DFT results

[PET-OMat-S (machine-learned potential)] TiYGe [No. 129], (100) facet, 4.0 Å film: E_surf = 1.37 J/m^2
[PBE] CuAuGe2 [No. 164], (10-10) facet, 6.9 Å film: E_surf = 0.60 J/m^2
[LDA] MnP-type WP [Pnma], (100) surface, 5.7 Å film: E_surf = 2.62 J/m^2
[PBEsol] silver indium telluride (AgInTe2) [No. 166], (11-20) facet, 8.4 Å film: E_surf = 0.44 J/m^2